Computed values

| crystal | case | method | remark | partial charge of the attacked hafnium from Bader analysis [e] | Bader charge q(O) of the leaving atom [e] |
|---|---|---|---|---|---|
| a-HfSiO<sub>4</sub> | reaction Hf-O + CH3OH → Hf-OCH3 + H-O of one molecule with one Hf-O bond, one typical site with d(Hf–O) = 2.02 Å, CN(attacked Hf) = 6 O, CN(leaving O) = 3 Hf, ∠Hf–O–Hf = 113° and 147° to this bond, no molecule present yet | r2SCAN+rVV10 | a learned potential made the glass | 2.65 | -1.32 |